{"compound": "orthorhombic Zr2TiN", "space_group": "No. 71", "method": "PBEsol", "calculated band gap E_g [eV]": 0.00}
{"compound": "orthorhombic AlTeI", "space_group": "No. 58", "method": "HSE06", "calculated band gap E_g [eV]": 3.11}
{"compound": "GaZr7Mo8O32", "space_group": "C2", "method": "HSE06", "calculated band gap E_g [eV]": 1.52}
{"compound": "Pb3CdNb2O9", "space_group": "Cm", "method": "DD-r²SCANH with spin-orbit coupling", "calculated band gap E_g [eV]": 4.25}
{"compound": "monoclinic Sr3CaSi2O8", "space_group": "No. 15", "method": "r2SCAN", "calculated band gap E_g [eV]": 5.39}
{"compound": "orthorhombic SrTb2O4", "space_group": "No. 62", "method": "HSE06", "remark": "4f levels left out", "calculated band gap E_g [eV]": 5.16}
{"compound": "monoclinic La4FeSi5O18", "space_group": "No. 6", "method": "HSE06", "calculated band gap E_g [eV]": 2.21}
{"compound": "Sr7Nb6O21", "space_group": "R-3", "method": "r2SCAN", "calculated band gap E_g [eV]": 0.00}